the pre-abstraction complex for Nb(CH3)3Cl2 + CH3 → Nb(CH3)3Cl + CH3Cl (gas phase) (doublet) was studied in ωB97X-D3(BJ), where its entropy relative to the separated reactants at 298 K and 1 bar equals -118.1 J/(mol K), its niobium–carbon interatomic distance for the additional bond joining the reactants equals 3.15 angstrom, its Mayer bond order (MBO) of the additional Nb–C bond linking the reactants equals 0.17, its net Hirshfeld charge on the first reactant moiety equals -0.08 e and its α minus β electron population on the first reactant's atoms equals 0.12. Within ωB97X-D3(BJ), the product complex of the gas-phase ligand exchange Cu(dmap)2 + SiH(CH3)3 → CuH(dmap) + Si(CH3)3(OCH(CH2N(CH3)2)(CH3)) (doublet; dmap: 1-dimethylamino-2-propoxide) is found to have an entropy relative to the separated reactants at 298 K and 1 bar of -174.2 J/(mol K), a net Hirshfeld charge on the first reactant moiety of 0.09 e and an α minus β electron population on the first reactant's atoms of 0.87.